DFT results

Formula & Case & Theory & Remark & Quadrupole coupling C_Q of ¹⁷O [MHz] \\
\hline
amorphous InGaZnO4 (cooled at 270 K/ps) & O atom (bonded to 2 In and 2 Zn at 2.05 to 2.16 Å), defect-free, quenched sample 4 & LAK on r2SCAN geometries & such values missed their lab check; a learned potential made the glass & 3.18 \\